Calculated properties

formula & case & method & remark & result \\
\hline
MgCp2 adsorbed on amorphous HfO2 with 6.7 OH per nm² & molecular adsorption, coverage 0.84 nm⁻² & ωB97M-V//r²SCAN+rVV10 & not checked against measurements; partly dissociated, with a bond stretched by over 18%; one small patch, and a learned potential made the glass & adsorbate binding energy E_b (more negative = stronger binding) -1.66 eV \\
NO(ads) on clean Ni(111) & molecular adsorption, coverage 1.20 nm⁻² & vdW-DF2 & the same calculation in r2SCAN+rVV10 missed its lab check & adsorbate binding energy E_b (more negative = stronger binding) -1.99 eV \\
adsorbed O₂ on clean Cu₂O(111) & molecular adsorption, coverage 0.81 nm⁻² & RPBE-D3//r²SCAN+rVV10 & not checked against measurements & adsorbate binding energy E_b (more negative = stronger binding) -0.34 eV \\
atomic Cl adsorbed on fluorinated α-Al2O3(0001), with 5.1 terminal F and 5.1 bridging F per nm² & coverage 0.73 per nm² & rev-vdW-DF2//r²SCAN+rVV10 & not checked against measurements & adsorbate binding energy E_b (more negative = stronger binding) -0.58 eV; adsorption energy relative to ½ Cl₂ 0.84 eV \\